compound  case  method  remark  average reaction energy from zero to this coverage [eV]
Cu(100) + 1.0 N/nm² (adsorbed on the bare surface)  reaction NH3(g) → N(surface) + 3/2 H2(g), 1.01 nm² cell  rev-vdW-DF2//r²SCAN+rVV10  r2SCAN+rVV10 missed its lab check  1.33
Al(100) + 18.9 Cl/nm² (adsorbed on the bare surface)  reaction Cl(g) → Cl(surface), 1.27 nm² cell  rev-vdW-DF2//r²SCAN+rVV10  r2SCAN+rVV10 missed its lab check; a rebuilt layer, which a real surface needn't reach  -3.52
hydroxylated m-HfO2(-111) [2.3 terminal + 2.3 bridging OH nm⁻², 1.5 OH nm⁻² → Cl]  reaction OH(surface) + 1/2 Cl2(g) → Cl(surface) + 1/2 O2(g) + 1/2 H2(g), 1.31 nm² cell  r²SCAN+rVV10  not checked against measurements  0.97
Si(110), with one H on each top Si atom, after replacing 4.8 H per nm² by F  reaction H(surface) + 1/2 F2(g) → F(surface) + 1/2 H2(g), 1.25 nm² cell  rev-vdW-DF2//r²SCAN+rVV10  r2SCAN+rVV10 missed its lab check on metals  -3.68